DFT results

- interstitial Ti in amorphous HfSiO₄, charge state q = +2, lowest-energy site per supercell, averaged over supercells: r²SCAN (remark: this method missed its lab check; a learned potential made the glass) distance from Ti to its nearest atom 2.06 Å